First-principles data

HSE06 hybrid DFT gives KRbTl2O2 (Cm) an E_form of -0.9 eV atom⁻¹.
DFT (PBEsol) predicts that MgRuO4F (C2/m, #12) has an E_form of -1.5 eV atom⁻¹.
SevenNet-l3i5 (machine-learned potential) predicts that ZnAlNO (Pca21) has an E_form of -1.5 eV atom⁻¹.
r2SCAN meta-GGA predicts that Zr2GeN (P63/mmc, #194) has an E_form of -1.3 eV atom⁻¹.
LAK predicts that Ba2SeTe (P4/mmm, #123) has an E_form of -2.1 eV atom⁻¹.
N12 predicts that C5Sn3 (R3m, #160) has an E_form of 1.4 eV atom⁻¹.
r2SCAN+rVV10 gives Ru2CoAl4 (R-3m) an E_form of -0.5 eV atom⁻¹.
r2SCAN meta-GGA gives Cs3Au2Br (P4/mmm) an E_form of -0.9 eV atom⁻¹.
Experiment gives ZrS2 (P-3m1) a formation enthalpy of -135.3 kcal/mol, or -1.956 eV/atom (298 K). vdW-DF2 gives ZrS2 (Fd-3m, #227) an E_form of -1.8 eV atom⁻¹.
HSE06 hybrid DFT gives MnV3Se8 (P-3m1) (remark: doubtful: it includes the strain energy of another functional's geometry) an E_form of -0.8 eV atom⁻¹.
MACE-MPA-0 (machine-learned potential) predicts that Ga3AlNSb3 (Cm) has an E_form of -0.1 eV atom⁻¹.
DFT (PBEsol) gives NaBaYWO6 (F-43m, #216) an E_form of -2.8 eV atom⁻¹.
vdW-DF-cx predicts that Al2AsSb (R3m, #160) (remark: doubtful: it includes the strain energy of another functional's geometry) has an E_form of -0.3 eV atom⁻¹.
r2SCAN+D3(BJ) predicts that HfZrSn2Se4Te4 (C2/m, #12) has an E_form of -0.7 eV atom⁻¹.
LAK predicts that Ti4Te3Se (C2, #5) (remark: doubtful: it includes the strain energy of another functional's geometry) has an E_form of -0.6 eV atom⁻¹.
Experiment gives SnSe2 (P-3m1) a formation enthalpy of -124.7 kJ/mol (298 K). PET-OMat-S (machine-learned potential) gives SnSe2 (Fd-3m) (remark: doubtful: it includes the strain energy of another functional's geometry) an E_form of -0.3 eV atom⁻¹.
optB88-vdW gives TaNbW2 (Fm-3m, #225) an E_form of -0.1 eV atom⁻¹.
DFT (PBEsol) predicts that Nb5Ru (P4/mmm, #123) has an E_form of -0.1 eV atom⁻¹.
N12 gives Ti3TaC (Pm-3m, #221) an E_form of -0.2 eV atom⁻¹.
DFT-LDA gives Mg2Sc2Cu3Zn (P-4m2, #115) an E_form of -0.2 eV atom⁻¹.
As measured, BaWO4 (I41/a) has a formation enthalpy of -407.7 kcal/mol (298 K). rMS-RPBEl gives scheelite-type BaWO4 (I41/a, #88) an E_form of -2.5 eV atom⁻¹.
HSE06 hybrid DFT gives CuGa3Bi2Se2 (P-4m2, #115) an E_form of -0.3 eV atom⁻¹.
DFT-LDA predicts that Zr2SnS6 (C2/m, #12) has an E_form of -1.4 eV atom⁻¹.
r2SCAN meta-GGA gives InGaNAs (Pm, #6) an E_form of 0.0 eV atom⁻¹.
mBEEF predicts that ScWO4 (Cmmm) (remark: doubtful: it includes the strain energy of another functional's geometry) has an E_form of -2.8 eV atom⁻¹.
DFT (PBEsol) gives MgCu5 (P6/mmm) an E_form of 0.0 eV atom⁻¹.
r2SCAN meta-GGA gives Pb3Se4 (Pbam) an E_form of -0.4 eV atom⁻¹.
DFT-LDA predicts that Nb2MoO8 (P1, #1) has an E_form of -2.7 eV atom⁻¹.
DFT-LDA gives InGaZnO4 (R3m, #160) (remark: doubtful: it includes the strain energy of another functional's geometry) an E_form of -2.0 eV atom⁻¹.
As measured, Pb3O4 (P42/mbc) has a formation enthalpy of -172.4 kcal/mol (291 K). MACE-MPA-0 (machine-learned potential) gives Pb3O4 (P21/c, #14) (remark: doubtful: it includes the strain energy of another functional's geometry) an E_form of -1.1 eV atom⁻¹.
r2SCAN meta-GGA predicts that Al5P2As2N (R3m, #160) has an E_form of -0.6 eV atom⁻¹.
MACE-MPA-0 (machine-learned potential) predicts that Hf4C (Pm-3m) has an E_form of -0.3 eV atom⁻¹.